Computed values

rev-vdW-DF2//r2SCAN+rVV10 gives the reaction MoCl5 → MoCl4* + Cl* at a full inhibitor layer of 3-hexyne (bound by hexyne → C6H9* + ½ H2; 3.2 per nm²) on bare Ru(0001) (1.57 nm² cell) (remark: not checked against measurements; a product has no bond to the surface, and might desorb) a reaction energy to the adsorbed products, relative to the separated reactants of -1.40 eV.